## Ti₂FeCoNi₂GaAl (Pmm2, no. 25), 1 + 1 superlattice
r2SCAN results
theoretical Eg: 0.00 eV

## ordered Sn₀.₅Ge₀.₅S₂ (P222₁, no. 17), 2 + 2 superlattice
MACE-MPA-0 (machine-learned potential) results
bulk modulus: 18 GPa